Computed values

According to r²SCAN, CuAgAl (I4mm, tetragonal) has a field gradient Vzz (Al) of -0.18 ×10²¹ V/m², a field gradient's asymmetry (Al) of 0.00, a quadrupole coupling size (Al) of 0.624 MHz and a highest NQR line (Al) of 0.187 MHz.
At the r2SCAN+rVV10 level, Rb4SmTm3Se8 (R-3m, rhombohedral) shows a formation energy of -2.03 eV/atom.